First-principles data

| crystal | case | theory | remark | result |
|---|---|---|---|---|
| α-quartz silica | oxygen divacancy (V_O–V_O), net charge +2 e | DFT (r2SCAN) | the vacancy's electrons may be shared out unevenly | net Bader charge of one silicon atom located 5.3 Å from the centre of the defect 3.21 e; net Bader charge of one oxygen atom located 5.3 Å from the centre of the defect -1.61 e; net Bader charge of one silicon atom located 5.4 Å from the centre of the defect 3.22 e; net Bader charge of one oxygen atom located 5.8 Å from the centre of the defect -1.60 e |
| silicon (100) surface (2×1) whose dimers each carry one hydrogen atom and one OH group, with all the groups on the same side of the row | surface Si atom (bonded to 3 Si, and to F of the adsorbate; 2.8 Å below the adsorbate-free surface's top heavy atom; one of 2 alike) beside reacted ClF3 (split into Cl (on Si) and 3 × F (on Si)), adsorbate coverage of 0.85 per nm² | r2SCAN on r2SCAN+rVV10 geometries | other products may be lower | ground-state QTAIM charge of Si 0.69 e; atoms-in-molecules (AIM) charge on Si with the core vacancy present and its charge counted -0.35 e; full span of initial-state Si 2p3/2 XPS shifts within the set of like atoms (highest − lowest) 0.12 eV |